[hybrid DFT (HSE06)] orthorhombic ZrZnInAl (Pmmm): formation energy from the elements = -0.42 eV/atom
[r2SCAN-L] hexagonal WP (P6₃/mmc), optimized from the NiAs prototype: calculated band-gap energy = 0.00 eV [measured: WP (B31, Pnma): band gap = 0 eV (a metal, no gap)]